Simulation summary

According to MACE-MPA-0 (machine-learned potential), Co$_2$Al intermetallic (space group P6$_3$/mmc) has a single-crystal elastic constant C44 of 26.92 GPa, a ν (Hill average) of 0.360, an isotropic aggregate V$_P$ of 6.237 km/s, a transverse elastic wave velocity in the polycrystal of 2.917 km/s and a Debye temperature from elastic constants of 430.5 K.
At the PET-OMat-S (machine-learned potential) level, UAg2Si2 (space group I4/mmm) shows a single-crystal elastic constant C44 of 53.39 GPa, a ν (Hill average) of 0.292, an isotropic aggregate V$_P$ of 4.284 km/s, a transverse elastic wave velocity in the polycrystal of 2.322 km/s and a Debye temperature from elastic constants of 292.3 K.
According to PET-OMat-S (machine-learned potential), As4 Hg2 Si1 Sn1 (space group I$\bar{4}$2m) has a single-crystal elastic constant C44 of 31.49 GPa, a ν (Hill average) of 0.326, an isotropic aggregate V$_P$ of 3.548 km/s, a transverse elastic wave velocity in the polycrystal of 1.801 km/s and a Debye temperature from elastic constants of 199.1 K.
According to PET-OMAD-S (machine-learned potential), lanthanum tantalum germanide (LaTa$_2$Ge$_2$) (space group I4/mmm) has a single-crystal elastic constant C44 of 86.48 GPa and a ν (Hill average) of 0.312.